Simulation summary

carbon interstitial (C_i) in the vicinity of the SiO$_{2}$–4H-SiC(1$\bar{1}$00) interface, 0.1 Å into the amorphous SiO2 from interface 1, bonded to 1 C + 1 O + 1 Si at charge +2, bonded to 1 C + 3 Si at charge -2 | r²SCAN (remark: one site in one model; one charge is only metastable; the same calculation in HSE06 missed its lab check) | -1/-2 CTL referenced to the 4H-SiC VBM: 3.00 eV